First-principles data

Calculations on a C atom (bonded to 3 H and S) of intact adsorbed MeSH on hydroxylated (1̄11) surface of monoclinic ZrO₂ with 4.5 bridging OH groups per nm² (coverage 0.75 per nm²) with r²SCAN ΔSCF on r²SCAN+rVV10 geometries (remark: its lab check passed, but had no case like this; at best metastable, as a reacted form is lower) yield a C 1s binding energy (referenced to the vacuum level of the adsorbate-free surface, calibrated to one measured line) of 290.54 eV.
Calculations on an O atom (bonded to 4 Zn; 3.63 Å from the defect) at interstitial H (charge -1; as a hydroxyl; nearest metals Ga at 2.4 Å, Ga at 2.6 Å, Zn at 2.6 Å, Zn at 2.8 Å and Zn at 3.0 Å) in amorphous Ga-Zn oxide (Ga:Zn = 1:2) with r2SCAN meta-GGA (remark: not checked against measurements; a learned potential made the glass; metals trap two of the electrons, and in HSE06 such forms are almost never as stable as charge +1; without the cell's charged background, about 0.2 eV higher per unit of positive charge; with the core hole its sign may differ) yield a ΔE_B(O 1s, initial state) with respect to the pristine-film O average of 0.17 eV and an initial-state O 1s core-level binding energy shift relative to the same atom in the defect-free structure of 0.18 eV.